DFT results

Ca3Se4Sn [P4/mmm] by r²SCAN+rVV10 => shear modulus 34 GPa, modulus of elasticity in tension 83 GPa
Ba2P2Zn [Ibam] by r²SCAN => volume 28.7 Å3/atom
Hg24PdSe32Zn7 [C2] by r²SCAN => E_form -0.36 eV atom⁻¹
Cu16Zn8Sn7NbS32 [Cm] by r²SCANh (remark: the magnetic order is undecided) => largest atom-resolved magnetic moment 0.58 Bohr magnetons, spontaneous magnetization 0.01 T
(100) BaO5Zr2 surface [Pnma] by r²SCAN => surface formation energy 0.85 J m-2
zinc-blende GaSb [F-43m], face: (1 1 1) by r²SCAN+rVV10 => area-averaged γ of the equilibrium crystal shape (ECS) 0.715 J m-2, flatness of the equilibrium crystal habit 1, elongation of the equilibrium crystal habit 1, sphericity of the equilibrium crystal shape 0.95, formation energy of a 5 nm nanoparticle -0.046 eV atom⁻¹, relative area of the {111} form in the equilibrium morphology 0.0 %
Cu8O16SnSr7 [Cm] by r²SCAN+U => magnetization M 0.06 Bohr magnetons per atom
Ti3O3N2 [Cmcm] by HSE => magnetization M 0.00 Bohr magnetons per atom
(001) BeHf4O32Sr23 surface [Cm] by r²SCAN => surface formation energy 0.69 J m-2
B4TcV3 [Imm2] by r²SCAN => shear modulus 234 GPa, modulus of elasticity in tension 559 GPa
Cd2Cs2STe2 [C2/m] by DD-r²SCANH with spin-orbit coupling => smallest vertical gap relative to the band gap Eg, both from DD-r2SCANH 0.00 eV
(20-1) Te4V5 surface [C2/m] by RPBE => Ead of H using RPBE 0.56 eV
H2O5V2 [C2/m] by r²SCAN+U+rVV10 => shear modulus 36 GPa, modulus of elasticity in tension 94 GPa
LuO9Ta3 [Pnma] by HSE => computed smallest direct gap 4.29 eV
Ga2MgSc [P4/mmm] by r²SCAN => density ρ 4.83 g/cm^3, energy relative to the most stable decomposition products -14 meV atom⁻¹, crystal binding energy relative to isolated atoms 3.35 eV atom⁻¹, electronic density of states at the Fermi level N(EF) 0.27 per eV per atom
AgHC2O2 [P2_1/c] by HSE => computed smallest direct gap 2.95 eV, computed Eg (with SOC) 2.82 eV
(010) AlMn5 surface [Cmmm] by r²SCAN => surface formation energy 1.90 J m-2
O4Ti2V [Imma] by r²SCAN+U => largest atom-resolved magnetic moment 2.16 Bohr magnetons, spontaneous magnetization 0.15 T, energy advantage of parallel spin alignment over the best alternative arrangement -155 meV per magnetic atom
O4Pd3Tl [Fm-3m] by r²SCAN => density ρ 8.76 g/cm^3, energy relative to the most stable decomposition products -95 meV atom⁻¹, crystal binding energy relative to isolated atoms 3.93 eV atom⁻¹; vs experimental value: density = 8.83 g/cm³ (cubic, calculated from lattice constant, X-ray density)
(110) L12 AlZr3 surface by r²SCAN => work function φ 3.86 eV
InSiTe3 [P-31m] by r²SCAN+rVV10 => sliding energy barrier 1.91 meV/Å^2, interlayer sliding barrier (at the harder gap if there are two) 1.91 meV/Å^2
ZnZrNb2O8 [C2/c] by r²SCAN => magnetization M 0.00 Bohr magnetons per atom
Y6WO12 [R-3] by DD-RSH-CAM with spin-orbit coupling => computed band gap 5.71 eV
CrLi4O5 [P-1] by r²SCAN => volume 8.3 Å3/atom
Ba2Ir3O8 [R-3m] by r²SCAN => density ρ 8.19 g/cm^3, energy relative to the most stable decomposition products 78 meV atom⁻¹, crystal binding energy relative to isolated atoms 5.25 eV atom⁻¹, electronic density of states at the Fermi level N(EF) 0.48 per eV per atom
Cl3HgTl [Pnma] by HSE06+D3 => E_form -0.96 eV atom⁻¹
(20-1) Ni7Pt4 surface [P-1] by r²SCAN => work function φ 4.92 eV
Mg7Ni16O32Y [I-42m] by r²SCAN+U (remark: the magnetic order is undecided) => magnetization M 0.30 Bohr magnetons per atom
(103) C11b PdZr2 surface, slab: large by BEEF-vdW, on RPBE's structures => adsorption energy ΔE_H calculated with the BEEF-vdW functional -1.01 eV
O7Sm2Zr2 [Fd-3m] by HSE (remark: 4f levels left out) => computed smallest direct gap 4.88 eV
Ba3WN4 [Pbca], (010) surface by r²SCAN => surface formation energy 0.65 J m-2
green phase BaCuGd2O5 by r²SCAN => elongation of the equilibrium crystal habit 1.08, flatness of the equilibrium crystal habit 1.08, percentage of total facet area from the dominant form in the equilibrium morphology 26 %, area-averaged γ of the equilibrium crystal shape (ECS) 1.12 J m-2, formation energy of a 5 nm nanoparticle -2.785 eV atom⁻¹, sphericity of the equilibrium crystal shape 0.95